Computed values

At the HSE06 level, LiCuClBr (P3m1) shows a theoretical band gap E$_g$ of 3.18 eV. According to LDA, Pd$_{12}$In$_3$Pb (Im$\bar{3}$m) has a ρ of 12.27 g/cm³, an average distance from each atom to its closest neighbor of 2.780 Å, a cell length a of 7.910 Å, a mean interatomic distance between indium and its 12 nearest neighbouring atoms of 2.790 Å and a mean interatomic distance between lead and its 12 nearest neighbouring atoms of 2.816 Å. According to HSE06, W$_2$S$_3$Se (Pmm2) has a theoretical largest energy gap near the Fermi level of 1.520 eV and a theoretical gap between the highest occupied and lowest unoccupied levels of 1.520 eV. According to PBEsol, a 2D form of InSbTe$_3$ (remark: doubtful) has an ionisation energy of 5.20 eV. At the revPBE level, the (11-20) surface of NiAs-type CrSb (P63/mmc) (4.0 Å film) shows a magnetic moment per atom of 1.50 Bohr magnetons per atom. At the SevenNet-l3i5 (machine-learned potential) level, the (111) surface of L12 NbCo3 (Pm-3m) (12.4 Å film) shows a surface energy per unit area of 1.75 J/m2. At the PET-OMat-S (machine-learned potential) level, TaNbAsP (Imm2) shows a lowest optical phonon frequency at Γ (imaginary shown as negative) of 150.9 1/cm. According to PBE, InGaNAs (R3m) has a cell volume per atom of 19.7 Å³ per atom. According to PBE, the (11$\bar{2}$0) CoNiAs$_2$ surface (P$\bar{3}$m1) (5.4-Å-thick slab) has a workfunction of 4.86 eV. According to LDA, Cd$_4$Te$_3$Se (P$\bar{4}$3m) has a polycrystalline shear modulus in the Voigt-Reuss-Hill approximation of 15.26 GPa, a Young's modulus (Voigt–Reuss–Hill average) of 41.45 GPa, a mixing enthalpy with respect to F$\bar{4}$3m CdTe and F$\bar{4}$3m CdSe of 10.31 meV atom⁻¹, a ν$_H$ of 0.358, a longitudinal wave speed c$_L$ in a polycrystal of 3.398 km s⁻¹ and a v$_t$ (polycrystal) of 1.597 km s⁻¹. According to PBE, the O$_{i}^{0}$ defect in bcc gold (32-atom host supercell) has a near-Fermi-level density of states (DOS, window half-width ≈ 0.4 eV) of 0.301 states/eV per atom. According to r2SCAN, the C$_{N}$ defect (site 4 of 4) in alpha-silicon nitride (1/16 substitution) (remark: doubtful: it includes the strain energy of another functional's geometry) has an energy of substitution of 3.87 eV. At the LDA level, orthorhombic germanium selenide shows a theoretical band gap E$_g$ of 0.55 eV. Experiment gives it a band gap of 1.1 eV (orthorhombic, indirect). At the PBE level, the (010) Fe$_3$Co$_2$Ni surface (Cmmm) (5.8-Å-thick slab) shows a workfunction of 4.74 eV. At the MACE-MPA-0 (machine-learned potential) level, a neutral C interstitial in ScSn3 (P63/mmc) (24-atom cell, Sc-rich) shows a defect formation energy of 1.56 eV. According to PBEsol, the (11$\bar{2}$0) K$_4$HgP$_2$ surface (R$\bar{3}$m) (8.4-Å-thick slab) has a surface energy per unit area of 0.32 J/m2. According to PBEsol, TiIn$_3$O$_6$ (R3) has a magnetic moment per atom of 0.05 Bohr magnetons per atom. At the r2SCAN level, the V$_{N}^{0}$ defect in LiBa$_3$N (P6$_3$/mmc) (30-atom host supercell) shows a mean outward relaxation of the nearest neighbours around the defect of 0.230 Å and a greatest distance moved by any host atom of 0.240 Å. At the PBE level, In$_2$AlAs$_3$ (P3m1) (remark: doubtful: the gap is so narrow that the bands may be crossed or inverted) shows a theoretical band gap E$_g$ of 0.05 eV. According to PBE, the (100) LaMnFeGe$_2$ surface (I$\bar{4}$m2) (8.2-Å-thick slab) has a workfunction of 3.89 eV. At the SevenNet-0 (machine-learned potential) level, YSc2In2N5 (Immm) shows a cell volume per atom of 12.8 Å³ per atom. According to SCC-DFTB (tight binding), hcp silver (P6$_3$/mmc) has a near-Fermi-level density of states (DOS, window half-width ≈ 0.4 eV) of 0.334 states/eV per atom. According to PBEsol+D3(BJ), the (10$\bar{1}$0) wurtzite indium phosphide surface (14.6-Å-thick slab) has a CBM depth below vacuum of 4.38 eV. Experimentally, InP (zinc blende, F-43m) has an electron affinity of 4.38 eV (300 K). According to PBE, Cu$_6$PtGa (P4/mmm) has a near-Fermi-level density of states (DOS, window half-width ≈ 0.4 eV) of 0.338 states/eV per atom.